First-principles data

| Crystal | Symmetry | Case | Functional | Remark | Result |
|---|---|---|---|---|---|
| BaSiSe$_{3}$ | C2/m, no. 12 | - | HISS | - | cell volume per atom 28.9 Å³ per atom |
| AgCuAl$_{2}$ | R3m, no. 160 | - | PET-OMat-S (machine-learned potential) | - | ΔH$_{f}$ -0.08 eV per atom |
| Ag$_{3}$PSe$_{4}$ | P$\bar{4}$3m, no. 215 | - | OFR2 | - | cell volume per atom 24.6 Å³ per atom |
| CoSb2-type iridium pernitride | - | +2.4% strain applied along the [010] axis | SevenNet-l3i5 (machine-learned potential) | - | cell volume per atom 9.5 Å³ per atom |
| Ca$_{2}$Pb$_{3}$O$_{8}$ | C2/m, no. 12 | pressurized to 15 GPa | SOGGA11-X | - | theoretical E$_{g}$^dir 4.917 eV |
| Hg$_{2}$SnSiAs$_{4}$ | I$\bar{4}$2m, no. 121 | - | r2SCAN meta-GGA | - | density of states N(E) averaged over approximately E$_{F}$ ± 0.2 eV 0.073 states/eV per atom |
| Mn$_{3}$Ni | Pm$\bar{3}$m, no. 221 | - | rMS-RPBEl | doubtful | density of states N(E) averaged over approximately E$_{F}$ ± 0.2 eV 1.208 states/eV per atom; avg. Fermi velocity v$_{F}$ 2.933 10⁵ m/s |
| Ti$_{2}$RhPtIn$_{2}$ | P$\bar{6}$m2, no. 187 | - | GGA-PBEsol | - | c$_{33}$ 282.9 GPa; c$_{44}$ 21.77 GPa; polycrystalline Poisson's ratio ν (Hill average) 0.377; isotropic aggregate V$_{P}$ 4.566 km s⁻¹; aggregate shear-wave velocity V$_{S}$ 2.028 km s⁻¹; Debye temperature from elastic wave velocities 267.2 K |
| VRuAgZn | F$\bar{4}$3m, no. 216 | - | WC | - | theoretical band gap 0.00 eV |
| InPdAu$_{6}$ | I4/mmm, no. 139 | - | TM | - | cell volume per atom 17.1 Å³ per atom |
| GaAl$_{5}$P$_{3}$As$_{3}$ | P3m1, no. 156 | - | WC | doubtful: it includes the strain energy of another functional's geometry | ΔH$_{f}$ -0.48 eV per atom |
| Cl₂FrI | R3̄m | - | GGA-PBEsol | - | cell volume per atom 35.5 Å³ per atom |
| GaSc$_{3}$N$_{4}$ | R$\bar{3}$m, no. 166 | - | GGA-PBEsol | - | ΔH$_{f}$ -1.61 eV per atom |
| In$_{3}$AlSe$_{6}$ | R3, no. 146 | +1.5% (0001) biaxial strain | GGA-PBEsol | - | cell volume per atom 24.5 Å³ per atom |
| SrLaAg$_{2}$Sb$_{2}$ | P$\bar{3}$m1, no. 164 | - | r2SCAN meta-GGA | - | cell volume per atom 27.9 Å³ per atom |
| BeIn2SnAs2P2 | C2 | at 3 GPa | r2SCAN meta-GGA | - | cell volume per atom 23.0 Å³ per atom |